DFT results

Crystal & Space group & System & Method & Result & observed \\
\hline
CoMnO3 & R-3 & - & HSE06 hybrid DFT & net magnetization 0.00 μB/atom & saturation moment per atom = 0.14 μB (ilmenite, approximate, per formula unit) \\
Ga3AsSb2 & P3m1 & at 6 GPa & optB86b-vdW & average DOS within approximately ±0.2 eV of the Fermi level 0.028 states/eV per atom & - \\